Task: estimate the DFT (r2SCAN) result for TiPdAl (space group P-62m, #189).
Answer: heat of formation -0.68 eV atom⁻¹

Task: estimate the DFT-PBE result for Li2MgTiO4 (space group I-4m2, #119).
Answer: heat of formation -2.62 eV atom⁻¹

Experiment gives CaHfO3 (Pnma) a formation enthalpy of -433 kcal/mol (298 K).
Task: estimate the r2SCAN+rVV10 result for calcium hafnium oxide (space group Cmcm, #63).
Answer: heat of formation -3.65 eV atom⁻¹

Task: estimate the DFT-PBE result for Li2Sc4InAl (space group P4/mmm, #123).
Answer: heat of formation -0.25 eV atom⁻¹

Q: What does DFT (r2SCAN) give for TiVN2 (space group I4_1/amd, #141)?
A: The heat of formation is -1.62 eV atom⁻¹.

Task: estimate the DFT (r2SCAN) result for RbFeO(SO4) (space group Pca2_1, #29).
Answer: heat of formation -1.75 eV atom⁻¹

Experiment gives K2SiF6 (Fm-3m) a formation enthalpy of -2956 kJ/mol (298 K).
Q: What does hybrid DFT (HSE06) give for cubic potassium silicofluoride (space group Fm-3m, #225)?
A: The heat of formation is -3.30 eV atom⁻¹.

Experiment gives MoC (phase not stated) a formation enthalpy of -28.5 kJ/mol, or -0.148 eV/atom (298.15 K).
Task: estimate the DFT (r2SCAN) result for rocksalt molybdenum monocarbide.
Answer: heat of formation 0.16 eV atom⁻¹

Q: What does r2SCAN+rVV10 give for RbMn2CuP2 (space group P4/nmm, #129)?
A: The heat of formation is -0.49 eV atom⁻¹.

When Bi2O3 (P21/c) is measured, the formation enthalpy is -577 kJ/mol, or -1.196 eV/atom (298 K).
Task: estimate the DFT (r2SCAN) result for Bi2O3 (space group P-3m1).
Answer: heat of formation -1.18 eV atom⁻¹

Task: estimate the DFT (r2SCAN) result for Co7H (space group R-3, #148).
Answer: heat of formation 0.05 eV atom⁻¹

Q: What does DFT (r2SCAN) give for Ag3RuO4 (space group P-1, #2)?
A: The heat of formation is -0.56 eV atom⁻¹.

Q: What does r2SCAN+rVV10 give for TlAlSi2S6 (space group P1, #1)?
A: The heat of formation is -0.90 eV atom⁻¹.

In experiments on Co2SiO4 (Pnma), the formation enthalpy is -1398.7 kJ/mol (orthorhombic, 298 K).
Q: What does r2SCAN+U give for Co2SiO4 (space group Pnma)?
A: The heat of formation is -2.07 eV atom⁻¹.

Task: estimate the r2SCAN+U result for wolframite-type iron orthoniobate.
Answer: heat of formation -2.48 eV atom⁻¹

Q: What does DFT-PBE give for SrTc2O8 (space group I4/m, #87)?
A: The heat of formation is -1.90 eV atom⁻¹.